According to r2SCAN+rVV10 with HSE06 band edges, Ni(111)/fluorite-type BaF₂(111) has an n-type SBH of 3.50 eV.